Calculated properties

When Ag2PdCl4 (space group Cmce) is calculated with r²SCAN, the hole eff. mass (a direction) is 0.97 m_e, the m*h,∥c is 1.3 m_e and the b-axis hole mass mh,b is 1.4 m_e.